Simulation summary

crystal & space group & system & functional & computed band gap [eV] & measured \\
\hline
KNbO$_{3}$ (potassium niobium oxide) & P4mm, #99 & - & PBEsol & 1.54 & - \\
CsRbNiC$_{2}$ & P$\bar{6}$m2, #187 & lattice fixed to that of CsRbPtC$_{2}$ & HISS+SOC & 2.23 & - \\
SiGe$_{5}$O$_{12}$ & Cm, #8 & at p = 1.5 GPa & GW (G0W0 from HSE06) & 7.18 & - \\
MnFe$_{5}$CoGe & P2/m, #10 & P2/m-type order, 32% pairs of dissimilar atoms & HSE06 & 0.00 & - \\
TiZr3SSe7 & P3m1 & +3.6% biaxial strain in the (0001) plane, other dimensions held & HSE06+D3 & 0.95 & - \\
TaPtNi$_{2}$ & P4/mmm, #123 & - & HSE12s & 0.00 & - \\
Zr$_{2}$Mo$_{3}$WO$_{16}$ & P1, #1 & ε$_{biax}$ = +1% in the (001) plane & HSE06 & 4.41 & - \\
Hf2Co6B & Fm-3m & +1.5% biaxial strain in the (001) plane, other dimensions held & PBEsol+DMFT & 0.00 & - \\
Cs$_{2}$Zn$_{2}$BiP & P$\bar{6}$m2, #187 & - & r2SCAN & 0.00 & - \\
ZnGeP2 & Fdd2 & - & sX-LDA & 1.59 & ZnGeP2 (chalcopyrite, I-42d): band gap = 2.2 eV (298 K) \\
Cd$_{4}$SeS$_{3}$ & Cmmm, #65 & - & PBEsol & 0.00 & - \\
Os$_{2}$Fe$_{4}$GaSn & Amm2, #38 & ε$_{biax}$ = -1.2% in the (010) plane & LAK & 0.00 & - \\